We ran LAK on r2SCAN geometries on an O atom (bonded to 2 Ga and 2 Zn; 2.99 Å from the defect) at interstitial H (charge -1; as a hydroxyl; nearest metals Ga at 2.2 Å, Ga at 2.3 Å, Ga at 2.6 Å, Zn at 2.7 Å and Ga at 2.8 Å) in a-InGaZnO<sub>4</sub> cooled at a rate of 270 × 10¹² K/s (remark: such values missed their lab check; a learned potential made the glass; metals trap two of the electrons, and in HSE06 such forms are almost never as stable as charge +1; includes a lasting rearrangement of the glass) and found that its ¹⁷O quadrupole coupling constant (C_Q) is -3.31 MHz.